Simulation summary

r²SCAN run on Ta6NbAl (Pm-3) finished: Fermi velocity = 2.90 10⁵ m/s
r2SCAN+rVV10 run on Mo2O6·H2O (R3) (remark: without LO-TO splitting) finished: ω_max(Γ) = 3471 cm^-1
r2SCAN with the coupling to phonons run on PbMgY (#139) finished: γ (r2SCAN) = 2.60 mJ/(mol K²)
r²SCAN run on La2Pt2In (P4/mbm) finished: ρ = 10.49 g/cc, decomposition energy ΔE_d (compound minus competing phases) = 10 meV per atom, energy of cohesion = 5.49 eV atom⁻¹, total density of states (TDOS) at E_F = 0.63 per eV per atom
r²SCAN run on Cs3PO4 (I-42m) finished: net magnetization = 0.00 μB per atom
r²SCAN run on Mo2NiAl2B2 (Cmmm) finished: ΔE_f = -0.52 eV atom⁻¹
r²SCAN run on orthorhombic calcium zirconate (#62) finished: ε(0) = 37.6; vs observed: static permittivity 28 (ceramic, 293 K, at 5 GHz)
r2SCAN+rVV10 run on Nb2NaO4Br3 (#35) finished: net magnetization = 0.00 μB per atom
r²SCAN run on InHf2S (#187) finished: ΔE_f = -0.93 eV atom⁻¹
Boltzmann equation in PET-MAD, on a structure that the potential relaxed and DFT didn't run on YTaO4 (P2/c), temperature: 300 finished: average phonon thermal conductivity at room temperature from Boltzmann transport with an ML potential = 6.95 W m⁻¹ K⁻¹, maximum directional lattice thermal conductivity κ_lat at room temperature (BTE with MLIP force constants) = 8.41 W m⁻¹ K⁻¹, smallest principal value of the MLIP-based BTE lattice thermal conductivity tensor at room temperature = 4.84 W m⁻¹ K⁻¹, ratio of κ_L along the most conductive direction to that along the least conductive at room temperature (Boltzmann transport, ML interatomic potential) = 1.74, κ_L,avg (300 K, isotopically pure, BTE, MLIP) = 6.95 W m⁻¹ K⁻¹, MLIP-predicted mean relative line width of the phonon modes at room temperature from the Peierls-Boltzmann equation = 1.9 %
r²SCAN run on PtHfGe (#62) finished: mean atomic volume = 16.8 Å³ per atom
HSE06 run on PdNa2P2 (#63) finished: theoretical min. direct gap = 1.06 eV
r²SCAN run on AgCuS (Cmcm) finished: ion-clamped dielectric constant = 9.99, wavenumber of the softest optical phonon = 35 cm^-1, maximum phonon frequency ω_max at Γ (with NAC) = 311 cm^-1, ν(Cu) for oscillation in unison with its own images = 134 cm^-1
r2SCAN+rVV10, from the optical spectrum run on Rh4YLu (#216) finished: plasma frequency of the conduction electrons = 3.71 eV
r²SCAN run on LaCu2Ge2 (I4/mmm) finished: ρ = 7.55 g/cc, decomposition energy ΔE_d (compound minus competing phases) = -58 meV per atom, energy of cohesion = 4.50 eV atom⁻¹, total density of states (TDOS) at E_F = 0.29 per eV per atom
r2SCAN+rVV10 run on Ag3Rb3As2 (#166) finished: ρ = 5.20 g/cc, energy of cohesion = 2.68 eV atom⁻¹